Crystal & Space group & System & Method & Theoretical VBM–CBM gap [eV] & expt. \\
\hline
InAl₃N₄ & R3m & (112̄0) surface plane, 6.4 Å thick & LDA & 1.4 & - \\
Na₂PdH₄ & I4/mmm & (101) surface plane, 12.3 Å thick & LAK & 2.8 & - \\
VRu₃ & Pm3̄m & (111) surface plane, 8.7 Å thick & r2SCAN & 0.0 & - \\
tetragonal scheelite BiVO₄ & - & (101) surface plane, 4.7 Å thick & LDA & 3.0 & - \\
LiYF₄ & I4₁/a & - & HSE06@PBE & 10.3 & band gap 10.0 eV (scheelite) \\
CaBi₂O₄ & Fdd2 & (010) surface plane, 8.9 Å thick & SOGGA & 2.2 & - \\
ScHfCo₂ & P4/mmm & (110) surface plane, 6.6 Å thick & HISS & 0.0 & - \\
RhGa₄ & P4̄2₁c & (001) surface plane, 13.0 Å thick & optB86b-vdW & 0.0 & - \\
CsLiTlBi & R3m & (11-20) surface, 4.9 Å film & r2SCAN & 1.2 & - \\
Ti2NbRu3 & P4/mmm & - & HSE06 & 0.0 & - \\
Sc₅Ru₄In & P4/mmm & (110) surface plane, 9.1 Å thick & r2SCAN & 0.0 & - \\
Cr₃Si₄ & I4/mmm & (110) surface plane, 4.3 Å thick & r2SCAN & 0.0 & - \\